Simulation summary

1. NbTlF₆ in No. 148: r2SCAN average Bader volume of Tl 32.2 Å³, average Bader volume of Nb 8.5 Å³, average Bader volume of F 17.5 Å³